- MnAu6Zn2 (C2/c): DFT (r2SCAN) Mn 3d PDOS at E_F (states/eV/Mn atom) 0.21, Au 5d PDOS at E_F (states/eV/Au atom) 0.053, Zn 3d PDOS at E_F (states/eV/Zn atom) 0.004